* FeIrRh3 (space group Cm): DFT (PBEsol) (remark: not the ground state) electronic density of states near the Fermi level (within about 0.4 eV) 1.182 states/eV per atom, spin polarization near the Fermi level 3.97 %, Voigt–Reuss–Hill shear modulus 154.8 GPa, Young's modulus (Voigt–Reuss–Hill average) 390.7 GPa, highest zone-center phonon frequency of the computed cell 233.5 1/cm, largest single-site spin moment (m_max) 2.649 μ_B
* cubic In₄Au₄BiSb₃ (space group P4̄3m, cubic), constrained to the In₄Ni₄BiSb₃ lattice: DFT (PBEsol) electronic density of states near the Fermi level (within about 0.4 eV) 0.443 states/eV per atom
* orthorhombic MnCo₃B₂ (space group Fmm2, orthorhombic): r2SCAN+rVV10 electronic density of states near the Fermi level (within about 0.4 eV) 0.554 states/eV per atom, spin polarization near the Fermi level -19.74 %, largest single-site spin moment (m_max) 2.892 μ_B
* orthorhombic W₂CoIrNi₂Si₆ (space group Fmm2, orthorhombic): rVV10 electronic density of states near the Fermi level (within about 0.4 eV) 0.603 states/eV per atom
* monoclinic Ag₂TiInO₄ (space group C2/m, monoclinic): DFT-LDA (remark: not the ground state) electronic density of states near the Fermi level (within about 0.4 eV) 0.430 states/eV per atom, largest single-site spin moment (m_max) 0.376 μ_B
* tetragonal Pd₂Ni₄ZnCd₅ (space group I4/mmm, tetragonal), pressurized to 3 GPa: HSE06 hybrid DFT electronic density of states near the Fermi level (within about 0.4 eV) 0.274 states/eV per atom
* cubic Hf₃Sn (space group Pm3̄n, cubic): HSE06 hybrid DFT electronic density of states near the Fermi level (within about 0.4 eV) 0.911 states/eV per atom
* hexagonal YAl₂ (yttrium dialuminide) (space group P6₃/mmc, hexagonal): DFT (PBEsol) (remark: doubtful: the average over energy may be far from the value at the Fermi level itself, and can even change the other way) electronic density of states near the Fermi level (within about 0.4 eV) 0.575 states/eV per atom
* monoclinic Ba₂Au₂Sn (space group C2/m, monoclinic): r2SCAN+D3(BJ) electronic density of states near the Fermi level (within about 0.4 eV) 0.361 states/eV per atom
* Ni2AuZn (space group C2/m): mBEEF electronic density of states near the Fermi level (within about 0.4 eV) 0.623 states/eV per atom, spin polarization near the Fermi level -60.30 %, largest single-site spin moment (m_max) 0.467 μ_B
* tetragonal Ti₃ZnAlIn (space group I4/mmm, tetragonal): HSE12s electronic density of states near the Fermi level (within about 0.4 eV) 0.634 states/eV per atom, Ti₃ZnAl₂–Ti₃ZnIn₂ mixing energy (P4/mmm endmembers as reference) 13.36 meV atom⁻¹
* rhombohedral TaIrRhAl (space group R3m, rhombohedral): AM05 electronic density of states near the Fermi level (within about 0.4 eV) 0.891 states/eV per atom